Relaxed structures from a DFT study of these cases:
- C on O's site with added H near the interface of amorphous HfO2 on amorphous InGaZn4O7
- C on O's site near the interface of amorphous HfO2 on amorphous InGaZn4O7

They can include metastable forms and reference structures, such as a clean host or a free molecule. Learned potentials proposed many of the starting structures, and made any amorphous part.

A periodic cell (CGa11HHf40In11O156Zn44, charge +5), relaxed in r2SCAN:
264
Lattice="11 0 0 0 11 0 0 0 26.5684" pbc="T T T"
O 4.361 8.586 0.126
O 0.006 7.107 0.509
O 2.952 6.451 0.639
O 9.722 9.448 0.8
In 1.419 2.506 0.87
O 6.77 8.874 0.896
Zn 7.359 7.029 1.084
O 1.908 9.988 1.108
Zn 0.054 10.789 1.139
Zn 5.958 1.752 1.346
O 6.184 5.482 1.27
Zn 2.873 8.329 1.434
O 1.304 4.463 1.479
O 5.26 10.929 1.498
In 7.97 10.438 1.555
Zn 4.442 5.972 1.935
Zn 3.396 0.08 2.022
O 10.863 1.515 2.078
Zn 10.197 7.86 2.126
O 7.822 1.381 2.266
O 2.612 1.797 2.454
O 5.395 3.16 2.504
Zn 5.538 9.103 2.511
O 8.928 4.074 2.603
Zn 6.933 4.284 2.633
Ga 9.294 2.312 2.784
O 8.465 7.21 2.751
O 4.2 7.78 2.845
Zn 1.532 5.174 3.208
O 3.507 5.391 3.605
O 0.17 6.524 3.595
O 7.077 9.903 3.555
In 3.756 3.157 3.694
Zn 1.006 1.8 3.75
O 10.307 9.203 3.842
O 4.035 10.558 3.869
In 9.096 5.64 4.045
Zn 5.832 0.233 4.331
O 1.75 3.491 4.407
Zn 8.235 8.606 4.363
O 9.966 1.857 4.53
O 7.141 4.79 4.544
Ga 3.633 7.051 4.57
Ga 0.436 7.976 4.705
O 2.234 8.396 4.687
Zn 10.122 10.929 4.707
O 5.005 2.029 5.057
Ga 2.828 10.102 5.117
O 1.349 0.344 5.188
Zn 6.371 3.317 5.467
O 8.272 7.149 5.629
O 5.065 7.417 5.678
O 10.108 4.948 5.807
Zn 1.106 4.633 5.86
Zn 6.54 6.156 5.865
Zn 9.622 3.066 6.091
O 2.43 6.029 6.197
O 8.994 10.373 6.175
O 6.171 10.857 6.327
O 0.051 7.874 6.492
Zn 4.63 1.117 6.74
Ga 1.194 1.395 6.73
O 7.863 2.425 6.749
Zn 5.518 9.001 6.688
O 3.659 9.95 6.782
Ga 7.795 0.526 6.942
O 5.582 4.616 6.852
O 0.489 3.057 6.99
In 9.536 6.514 7.235
Zn 3.902 5.368 7.342
Zn 10.383 9.559 7.307
Zn 1.892 7.355 7.534
O 2.803 1.253 7.662
O 0.032 0.404 7.785
O 7.91 5.513 8.149
O 5.333 2.098 8.363
In 6.801 3.67 8.357
O 6.471 8.351 8.38
Ga 2.767 10.422 8.414
O 1.607 8.963 8.506
Zn 0.775 4.12 8.693
O 3.695 6.888 8.665
O 7.671 0.28 8.803
O 2.74 4.312 8.794
O 10.927 5.866 8.782
O 9.7 8.504 8.87
Zn 3.5 2.574 9.012
Zn 5.736 0.513 9.388
Zn 4.672 8.356 9.413
Ga 0.245 1.078 9.487
In 7.954 9.338 9.546
In 6.788 6.431 9.608
O 4.251 10.243 9.626
O 1.754 0.092 9.961
O 0.302 2.776 9.984
O 5.514 4.765 10.061
In 0.357 9.337 10.152
O 7.715 3.292 10.296
In 3.539 5.554 10.335
Ga 10.279 6.314 10.441
O 10.002 0.083 10.459
Zn 8.271 1.452 10.51
O 3.783 2.008 10.855
O 5.976 7.841 10.905
O 8.449 6.472 10.993
Zn 5.744 2.857 11.138
O 6.439 0.963 11.154
O 0.112 7.69 11.338
O 3.321 7.311 11.548
In 3.315 10.99 11.546
O 8.127 9.509 11.646
Zn 8.419 4.532 11.653
O 10.489 4.91 11.688
Zn 10.729 2.971 11.806
Zn 2.578 2.761 12.125
O 3.172 4.583 12.186
Zn 6.45 10.35 12.188
Zn 9.471 10.919 12.328
O 9.17 1.925 12.449
Ga 4.896 7.797 12.371
Zn 1.771 8.092 12.389
O 1.58 9.999 12.358
Zn 8.364 7.741 12.59
H 4.511 3.959 12.689
O 4.728 9.633 12.664
O 5.303 3.414 13.034
O 1.033 2.357 13.085
Zn 0.084 5.794 13.306
O 3.677 0.951 13.479
O 8.101 4.4 13.594
Zn 3.196 5.757 13.674
O 5.199 6.547 13.728
O 1.559 6.946 13.895
O 6.888 0.305 14.001
O 9.522 6.915 13.989
O 9.779 10.174 14.026
Zn 0.891 10.745 13.98
Ga 8.635 2.7 14.104
O 7.199 8.461 14.128
Zn 6.292 4.879 14.193
Zn 4.066 10.331 14.528
C 7.37 1.234 14.7
O 10.691 4.462 14.702
Zn 10.613 8.326 14.745
Hf 4.527 2.306 14.762
Hf 0.788 2.733 15.077
O 2.886 3.186 15.18
O 3.955 8.552 15.208
Hf 8.151 9.749 15.27
O 1.195 9.297 15.374
O 1.176 0.804 15.547
O 9.825 2.1 15.455
Hf 5.775 7.661 15.523
Hf 9.218 5.518 15.607
O 3.142 5.795 15.597
O 5.463 3.853 15.744
O 7.172 6.106 15.772
Hf 2.163 7.551 15.939
O 4.811 0.746 16.022
O 7.559 0.879 15.96
O 8.196 3.851 16.309
O 0.267 6.944 16.322
O 9.417 8.802 16.364
O 6.491 9.399 16.463
O 1.2 3.54 16.939
Hf 3.036 4.444 17.051
Hf 1.2 10.543 17.184
O 5.157 6.794 17.253
Hf 8.863 2.144 17.36
Hf 6.474 4.786 17.403
Hf 5.888 0.081 17.572
O 9.417 5.829 17.642
O 2.467 8.818 17.589
O 10.486 0.793 17.889
Hf 10.234 7.646 17.931
O 2.218 0.959 18.034
O 2.654 6.152 18.148
O 4.69 4.069 18.227
O 7.764 0.521 18.434
Hf 0.888 2.327 18.601
O 7.463 3.237 18.6
O 10.03 3.242 18.571
Hf 3.982 7.765 18.587
O 4.811 9.796 18.641
O 0.079 9.465 18.668
O 8.588 8.594 18.814
O 7.228 5.856 18.99
O 5.234 1.438 19.115
O 2.276 3.771 19.178
Hf 8.907 4.776 19.451
O 0.449 7.056 19.492
Hf 9.352 10.47 19.54
O 5.505 7.538 19.904
Hf 4.131 3.158 20.026
Hf 1.736 5.569 20.147
O 2.41 10.332 20.238
Hf 7.547 7.667 20.261
O 2.901 7.503 20.424
Hf 4.37 10.867 20.361
Hf 7.129 1.964 20.454
Hf 1.109 8.794 20.487
O 9.042 1.252 20.569
O 0.79 1.936 20.564
O 10.833 4.627 20.665
O 8.958 6.395 20.805
O 5.808 3.454 20.987
O 10.859 10.374 21.013
O 6.278 0.24 21.12
O 8.384 3.705 21.097
O 3.489 4.872 21.112
O 8.438 9.504 21.141
O 3.456 1.529 21.159
Hf 10.188 2.66 21.57
Hf 4.699 7.441 21.777
Hf 1.683 0.551 21.885
O 4.608 9.508 21.873
O 10.808 7.933 22.075
O 1.378 5.94 22.244
O 6.71 8.051 22.16
Hf 10.171 5.854 22.414
O 1.75 9.459 22.464
O 5.733 5.881 22.607
O 7.313 2.148 22.667
Hf 6.698 4.088 22.824
Hf 9.839 9.817 22.817
Hf 6.487 10.075 22.778
O 10.881 1.126 22.865
O 1.849 3.151 23.034
Hf 3.029 4.659 23.133
O 10.329 3.874 23.19
O 8.29 5.547 23.3
O 3.46 7.159 23.324
Hf 1.435 7.731 23.47
O 8.252 10.852 23.506
O 4.686 3.494 23.592
O 8.779 8.325 23.84
O 2.297 0.706 23.874
Hf 7.115 7.054 24.113
O 5.656 0.419 24.163
Hf 0.568 2.343 24.502
O 10.914 6.629 24.463
O 5.921 8.768 24.474
O 0.011 9.495 24.539
Hf 7.663 1.493 24.644
Hf 4.074 1.883 24.782
O 7.328 3.656 24.832
Zn 9.243 4.064 24.94
O 2.493 5.561 24.887
O 9.513 2.002 24.965
O 5.613 6.084 25.237
O 2.214 8.39 25.22
Hf 3.916 7.111 25.445
Hf 1.943 10.386 25.459
O 2.459 2.754 25.632
Hf 9.862 8.061 25.617
O 0.049 3.969 25.767
O 3.751 0.114 25.903
O 8.233 6.912 25.887
O 0.708 0.869 26.11
Hf 5.573 10.102 26.065
O 7.305 0.268 26.247
O 5.369 2.498 26.171
Zn 5.995 4.375 26.167
Hf 1.114 5.591 26.396

A periodic cell (CGa11HHf40In11O156Zn44, charge +7), relaxed in r2SCAN:
264
Lattice="11 0 0 0 11 0 0 0 26.5684" pbc="T T T"
O 4.436 8.571 0.189
O 10.985 7.21 0.589
O 2.952 6.481 0.697
O 9.759 9.575 0.877
In 1.49 2.589 0.982
O 6.773 8.987 1.096
Zn 7.395 7.135 1.19
O 1.99 10.027 1.16
O 6.21 5.601 1.303
Zn 0.127 10.855 1.295
O 1.21 4.534 1.524
O 5.261 0.05 1.622
Zn 5.902 1.885 1.553
Zn 2.965 8.36 1.585
In 8.019 10.53 1.71
Zn 4.449 5.947 2.045
O 10.862 1.616 2.129
Zn 3.407 0.109 2.212
O 7.802 1.493 2.283
Zn 10.163 7.888 2.255
O 2.639 1.847 2.543
O 5.306 3.392 2.55
O 8.881 4.156 2.709
Zn 6.913 4.411 2.741
O 8.419 7.279 2.847
Zn 5.619 9.055 2.773
Ga 9.276 2.401 2.863
O 4.271 7.754 2.934
Zn 1.439 5.192 3.293
O 3.416 5.412 3.645
O 0.071 6.501 3.688
O 7.091 9.994 3.678
Zn 0.967 1.861 3.812
In 3.724 3.239 3.824
O 10.298 9.188 3.895
O 4.002 10.492 3.996
In 9.019 5.715 4.186
Zn 5.77 0.248 4.42
O 1.702 3.533 4.479
O 2.171 8.322 4.503
O 9.915 1.862 4.577
Zn 8.247 8.739 4.615
O 7.066 4.876 4.661
Ga 3.578 6.995 4.691
Ga 0.393 7.943 4.802
Zn 10.161 10.932 4.753
O 5.044 2.043 5.024
O 1.269 0.27 5.079
Ga 2.72 9.983 5.157
Zn 6.389 3.34 5.51
O 8.256 7.179 5.738
O 5.037 7.34 5.755
O 10.024 4.93 5.915
Zn 1.009 4.667 5.96
O 8.876 10.302 6.077
Zn 9.536 3.044 6.166
Zn 6.512 6.111 6.152
O 2.371 6.066 6.276
O 5.967 10.804 6.418
Ga 1.17 1.311 6.645
O 0.075 7.899 6.602
Zn 4.666 1.31 6.776
O 7.742 2.362 6.756
Zn 5.356 8.938 6.773
Ga 7.681 0.442 6.892
O 0.444 2.947 6.948
O 5.344 4.429 6.924
O 3.241 9.399 6.855
O 2.848 1.066 7.363
In 9.443 6.516 7.367
Zn 10.149 9.493 7.382
Zn 3.705 5.242 7.465
Zn 1.939 7.576 7.595
O 0.113 0.195 7.684
O 7.608 5.464 8.036
In 6.591 3.568 8.443
O 6.341 8.259 8.407
Ga 2.603 10.369 8.376
O 5.178 1.966 8.565
O 7.737 0.161 8.691
Zn 0.644 3.846 8.722
O 10.753 5.575 8.746
O 3.517 6.796 8.844
O 9.399 8.327 8.817
O 2.608 4.064 8.93
O 1.484 8.975 8.931
Zn 3.274 2.259 9.186
Ga 0.172 0.854 9.409
Zn 4.605 8.28 9.431
Zn 5.797 0.396 9.453
O 4.179 10.173 9.504
In 6.66 6.382 9.648
O 1.989 0.694 9.746
O 10.69 2.547 9.797
In 7.722 9.263 9.827
O 5.355 4.756 10.201
Zn 8.353 1.206 10.321
In 10.898 8.926 10.345
O 7.381 2.97 10.377
In 3.319 5.421 10.432
O 10.077 10.848 10.448
Ga 10.264 5.882 10.451
O 8.4 6.057 10.885
O 5.996 7.965 10.938
O 6.87 10.888 10.995
O 3.894 1.925 11.175
O 0.397 7.098 11.245
In 3.232 10.865 11.291
Zn 5.539 3.106 11.4
Zn 8.459 4.136 11.491
O 8.921 8.88 11.624
Zn 10.786 2.571 11.741
O 10.411 4.498 11.699
O 1.577 9.738 11.922
O 3.651 6.886 12.02
O 9.125 1.611 12.178
O 2.243 4.655 12.15
Zn 2.009 7.885 12.153
Zn 2.586 2.765 12.272
Zn 8.306 7.3 12.459
Ga 5.083 7.933 12.586
Zn 9.284 10.575 12.554
O 4.57 9.849 12.68
Zn 6.244 10.854 12.785
O 1.009 1.697 12.994
O 5.999 1.893 13.007
Zn 0.552 5.487 12.986
O 4.985 4.242 13.335
Ga 7.822 2.047 13.363
O 6.583 7.005 13.448
O 8.19 3.949 13.507
Zn 0.975 10.724 13.544
Zn 3.446 5.432 13.578
Zn 6.597 5.048 13.78
O 9.548 6.597 13.859
O 1.369 7.176 13.872
O 7.842 0.189 13.964
O 3.022 2.736 14.225
Zn 10.663 8.133 14.2
O 10.265 9.954 14.184
O 4.295 7.824 14.495
O 0.021 4.244 14.582
Zn 4.154 9.99 14.623
Hf 4.905 2.576 14.7
Hf 1.146 2.654 14.92
O 2.114 9.9 14.996
Hf 9.278 5.138 15.147
O 6.217 9.427 15.053
O 7.041 2.38 15.303
O 2.919 5.701 15.503
Hf 6.355 7.487 15.479
Hf 2.498 7.707 15.516
O 4.51 0.73 15.551
O 0.294 1.118 15.729
O 7.231 5.488 15.702
Hf 7.964 10.188 15.758
C 8.073 2.293 15.993
O 8.237 8.124 16.021
O 8.818 3.301 16.287
O 5.015 3.842 16.266
O 0.584 8.236 16.253
O 8.493 1.19 16.483
O 2.071 3.117 16.713
Hf 0.711 10.411 16.653
O 9.769 5.855 16.969
O 3.571 8.953 16.953
O 9.66 9.969 17.046
Hf 3.348 4.62 17.163
O 5.467 6.794 17.194
O 6.512 10.702 17.24
Hf 4.257 0.012 17.424
Hf 9.997 7.835 17.43
O 2.244 0.443 17.605
Hf 6.557 4.834 17.678
H 6.925 0.015 18.062
O 10.725 3.537 18.219
O 2.803 6.379 18.172
Hf 9.201 2.244 18.25
O 10.723 0.883 18.401
Hf 1.328 2.168 18.455
O 7.342 3.14 18.497
Hf 4.274 7.79 18.509
O 4.87 4.547 18.697
O 0.38 9.265 18.696
O 8.674 8.462 18.847
O 4.452 1.498 18.936
O 7.833 5.865 18.864
O 0.14 6.69 19.049
O 4.743 9.766 19.015
O 2.445 3.914 19.076
Hf 9.802 5.216 19.197
O 8.265 0.773 19.379
Hf 9.582 10.254 19.402
O 5.705 7.387 19.931
Hf 1.883 5.75 20.054
Hf 4.158 3.292 20.192
O 9.21 3.092 20.268
O 2.487 10.634 20.34
Hf 7.728 7.602 20.388
O 2.929 7.682 20.392
Hf 4.481 0.042 20.541
O 1.135 2.053 20.483
Hf 1.306 9.059 20.501
O 0.261 4.686 20.59
Hf 7.359 2.193 20.716
O 9.071 6.269 21.009
O 10.895 10.549 20.983
O 5.937 3.542 21.097
O 8.636 9.422 21.105
O 6.344 0.523 21.246
O 3.456 4.961 21.219
O 3.647 1.693 21.504
Hf 10.728 3.028 21.652
Hf 4.798 7.52 21.778
Hf 1.81 0.759 22.016
O 0.018 8.097 21.985
O 4.681 9.592 21.961
O 6.769 8.189 22.238
O 1.405 6.094 22.341
O 5.865 5.985 22.544
O 1.851 9.679 22.541
O 7.796 2.59 22.615
Hf 9.938 9.868 22.745
O 10.929 1.29 22.837
Hf 10.079 6.258 22.786
O 1.626 3.205 22.942
Hf 6.45 10.222 22.896
Hf 6.495 4.194 23.118
O 10.27 4.263 23.112
Hf 2.813 4.744 23.187
O 3.584 7.242 23.362
Hf 1.586 7.889 23.475
O 8.314 10.89 23.458
O 8.215 5.56 23.631
O 4.57 3.642 23.678
O 9.045 8.13 23.665
O 2.281 0.872 24.039
O 5.782 0.768 24.093
Hf 7.142 7.217 24.189
O 0.077 6.83 24.599
O 6.095 9.015 24.581
O 0.047 9.636 24.566
Hf 7.774 1.485 24.728
Hf 0.598 2.319 24.659
Hf 4.118 1.981 24.926
Zn 9.223 4.114 24.881
O 2.489 5.65 24.939
O 9.602 2.068 25.022
O 7.256 3.547 24.989
O 5.67 6.111 25.19
O 2.318 8.477 25.256
Hf 3.933 7.105 25.537
Hf 2.016 10.445 25.578
O 2.446 2.898 25.672
O 0.054 4.091 25.691
Hf 9.957 8.245 25.723
O 3.86 0.137 25.887
O 8.216 7.296 25.951
O 0.78 0.936 26.244
O 7.398 0.294 26.277
Zn 6.017 4.425 26.335
Hf 5.634 10.132 26.32
O 5.242 2.616 26.379
Hf 1.09 5.678 26.46

A periodic cell (CGa11HHf40In11O156Zn44, charge +7), relaxed in r2SCAN:
264
Lattice="11 0 0 0 11 0 0 0 26.5684" pbc="T T T"
O 4.427 8.518 0.183
O 2.946 6.43 0.647
O 10.96 7.184 0.584
In 1.437 2.586 0.945
O 9.734 9.554 0.88
O 6.727 8.977 1.117
O 1.957 10.004 1.124
Zn 7.362 7.134 1.19
O 6.174 5.603 1.317
Zn 0.107 10.842 1.254
O 1.173 4.529 1.506
Zn 2.926 8.336 1.529
O 5.208 0.036 1.607
Zn 5.867 1.865 1.571
In 7.992 10.508 1.706
Zn 4.405 5.95 2.037
O 10.822 1.604 2.099
Zn 3.348 0.097 2.186
Zn 10.14 7.88 2.249
O 7.774 1.478 2.256
O 2.595 1.849 2.513
O 5.289 3.375 2.572
O 8.843 4.151 2.716
Ga 9.241 2.395 2.842
Zn 6.878 4.417 2.753
O 8.393 7.279 2.845
Zn 5.558 9.064 2.78
O 4.209 7.756 2.92
Zn 1.399 5.184 3.275
O 3.376 5.41 3.642
O 0.042 6.501 3.686
O 7.042 9.999 3.68
Zn 0.931 1.86 3.784
In 3.677 3.233 3.807
O 10.267 9.187 3.895
O 3.96 10.498 3.982
In 8.986 5.721 4.188
Zn 5.722 0.256 4.422
O 1.659 3.53 4.471
O 2.138 8.325 4.525
O 9.887 1.865 4.558
Zn 8.209 8.743 4.604
O 7.029 4.894 4.669
Ga 3.542 6.997 4.683
Zn 10.135 10.936 4.736
Ga 0.36 7.943 4.801
O 4.993 2.053 5.03
O 1.245 0.284 5.073
Ga 2.689 9.99 5.156
Zn 6.33 3.361 5.502
O 8.225 7.189 5.739
O 5.003 7.362 5.741
O 9.995 4.94 5.914
Zn 0.982 4.674 5.958
Zn 9.508 3.052 6.145
O 8.84 10.32 6.057
Zn 6.473 6.133 6.157
O 2.344 6.068 6.294
O 5.926 10.823 6.419
Ga 1.143 1.326 6.635
O 0.05 7.903 6.603
O 7.706 2.386 6.736
Zn 4.629 1.334 6.787
Zn 5.314 8.954 6.768
Ga 7.646 0.466 6.866
O 0.411 2.957 6.95
O 5.306 4.45 6.936
O 3.211 9.425 6.864
O 2.813 1.092 7.381
In 9.409 6.524 7.37
Zn 10.117 9.506 7.35
Zn 3.66 5.241 7.498
Zn 1.909 7.595 7.595
O 0.089 0.199 7.669
O 7.563 5.497 8.053
In 6.578 3.588 8.431
O 6.292 8.278 8.409
Ga 2.565 10.396 8.385
O 5.145 2 8.574
O 7.709 0.196 8.662
Zn 0.596 3.846 8.73
O 10.684 5.561 8.76
O 9.369 8.34 8.778
O 3.478 6.819 8.88
O 1.46 8.994 8.942
O 2.56 4.088 8.965
Zn 3.237 2.283 9.206
Zn 5.749 0.411 9.437
Ga 0.115 0.862 9.392
Zn 4.565 8.315 9.443
O 4.122 10.204 9.542
In 6.625 6.397 9.682
O 1.928 0.719 9.755
O 10.602 2.546 9.789
In 7.699 9.286 9.766
O 5.304 4.788 10.233
Zn 8.322 1.251 10.293
In 10.859 8.92 10.327
O 7.361 3.006 10.374
O 10.019 10.849 10.422
In 3.279 5.466 10.469
Ga 10.226 5.869 10.474
O 8.359 6.048 10.925
O 5.932 7.987 10.944
O 6.855 10.898 10.946
O 3.858 1.928 11.187
O 0.398 7.094 11.201
In 3.122 10.884 11.322
Zn 5.521 3.123 11.374
O 8.895 8.851 11.546
Zn 8.415 4.135 11.572
Zn 10.739 2.557 11.736
O 10.383 4.487 11.72
O 1.489 9.765 12.004
O 9.078 1.599 12.208
O 2.231 4.66 12.163
O 3.64 6.94 12.175
Zn 1.937 7.906 12.196
Zn 2.542 2.765 12.279
Zn 8.323 7.321 12.48
Zn 9.195 10.549 12.458
Ga 5.084 8.023 12.619
O 4.519 9.912 12.736
Zn 6.165 10.914 12.693
O 0.979 1.705 12.963
O 5.986 1.921 12.964
Zn 0.507 5.452 13.029
O 5.017 4.295 13.344
Ga 7.799 1.974 13.424
O 6.604 7.225 13.519
O 8.131 3.973 13.581
Zn 3.427 5.407 13.57
Zn 0.872 10.731 13.7
Zn 6.582 5.204 13.798
O 9.577 6.542 13.825
O 7.709 0.029 13.91
O 1.339 7.107 13.874
O 10.096 9.917 14.146
O 3.011 2.687 14.255
Zn 10.64 8.098 14.344
Hf 4.922 2.629 14.649
O 10.947 4.157 14.619
O 4.504 8.129 14.726
Zn 4.072 10.168 14.69
Hf 1.117 2.552 14.942
O 2.187 9.782 14.95
Hf 9.28 5.154 15.158
O 7.066 2.289 15.251
O 3.072 5.713 15.489
Hf 2.553 7.691 15.468
O 0.676 0.801 15.639
O 4.742 0.759 15.612
Hf 6.45 7.668 15.593
O 9.194 1.866 15.728
O 7.217 5.694 15.668
Hf 8.496 10.233 15.685
O 8.473 8.193 15.821
C 8.142 2.555 15.858
O 6.418 9.637 16.102
O 5.071 3.826 16.249
O 0.632 8.083 16.184
O 1.948 3.179 16.7
O 8.192 3.588 16.651
Hf 1.2 10.251 16.868
O 9.789 5.867 16.974
O 10.005 9.938 17.001
Hf 3.348 4.552 17.154
O 5.489 6.826 17.212
O 2.968 8.748 17.206
Hf 5.692 0.151 17.289
O 7.659 0.565 17.271
Hf 10.165 7.804 17.486
Hf 6.551 4.908 17.582
O 2.231 0.588 17.878
O 10.496 3.447 18.089
O 2.862 6.212 18.232
Hf 9 2.062 18.252
O 10.586 0.874 18.406
Hf 1.206 2.174 18.456
Hf 4.2 7.794 18.489
H 6.246 2.426 18.602
O 4.9 4.507 18.647
O 8.66 8.467 18.744
O 5.009 9.807 18.658
O 7.062 2.986 18.763
O 7.842 5.744 18.826
O 0.448 9.169 18.761
O 5.037 1.508 18.874
O 2.491 3.78 19.097
Hf 9.807 5.111 19.146
O 0.189 6.62 19.062
Hf 9.644 10.225 19.405
O 8.432 0.788 19.778
O 5.717 7.411 19.895
Hf 1.904 5.653 20.045
O 9.114 3.198 20.235
Hf 4.247 3.304 20.184
Hf 4.484 0.002 20.278
Hf 7.758 7.609 20.348
O 2.542 10.473 20.331
O 2.983 7.617 20.358
O 1.018 1.944 20.474
O 0.291 4.549 20.5
Hf 1.333 8.929 20.57
Hf 7.353 2.162 20.896
O 9.076 6.258 20.987
O 10.968 10.472 21.001
O 8.743 9.308 21.062
O 3.599 1.639 21.239
O 3.504 4.922 21.221
O 6.235 0.525 21.274
O 5.928 3.546 21.26
Hf 10.654 2.968 21.612
Hf 4.818 7.5 21.735
O 4.682 9.564 21.771
Hf 1.802 0.686 21.941
O 0.015 8.054 22.05
O 6.784 8.227 22.208
O 1.412 6.048 22.267
O 5.926 6.014 22.554
O 1.892 9.601 22.581
O 7.827 2.61 22.744
Hf 9.917 9.853 22.748
O 10.902 1.223 22.816
Hf 10.034 6.231 22.785
O 1.602 3.153 22.88
Hf 6.311 10.234 22.882
O 10.269 4.237 23.077
Hf 6.463 4.224 23.217
Hf 2.779 4.685 23.16
O 3.606 7.237 23.335
O 8.23 10.851 23.382
Hf 1.592 7.801 23.498
O 4.529 3.626 23.703
O 8.22 5.543 23.686
O 9.022 8.114 23.672
O 2.277 0.855 23.979
O 5.737 0.778 24.112
Hf 7.126 7.236 24.151
Hf 0.583 2.288 24.608
O 0.043 6.788 24.602
O 5.971 8.97 24.553
O 0.005 9.63 24.579
Hf 7.769 1.447 24.725
Zn 9.212 4.079 24.882
O 2.438 5.68 24.864
Hf 4.092 1.967 24.954
O 9.598 2.016 25.012
O 7.251 3.507 25.069
O 5.671 6.034 25.146
O 2.3 8.438 25.269
Hf 3.949 7.074 25.498
Hf 1.98 10.418 25.509
O 2.406 2.902 25.632
O 0.038 4.058 25.672
Hf 9.927 8.224 25.722
O 3.821 0.104 25.871
O 8.161 7.332 25.948
O 0.779 0.918 26.209
O 7.377 0.228 26.254
Hf 5.595 10.102 26.322
O 5.185 2.609 26.419
Zn 6.008 4.399 26.378
Hf 1.069 5.665 26.43
